{"compound": "monoclinic Co1 F4 Li1", "space_group": "P21/c, #14", "system": "(010)-oriented surface, 4.8 Å thick film", "method": "GGA-PBE", "remark": "not the ground state", "maximum local spin moment [Bohr magnetons]": 3.049}
{"compound": "rhombohedral Bi2 Mn1 S4", "space_group": "R-3m, #166", "system": "ultrathin sheet, 2 monolayers", "method": "rev-vdW-DF2", "maximum local spin moment [Bohr magnetons]": 4.267}